Computed values

wurtzite ZnO [P63mc], Li on Zn's site next to a vacancy of O, charge 0, spin 1/2, about Cs symmetry, nucleus: Zn with 3 O at 1.93 to 1.94 Å, 3.27 Å from the atom with the most spin | HSE (remark: this charge is never the stable one; the isotropic part lacks core polarization) | isotropic hyperfine coupling constant of ⁶⁷Zn: 88.7 MHz | Zn-67 anisotropic HFCC A_dip (A∥ = A_iso + 2A_dip): 6.29 MHz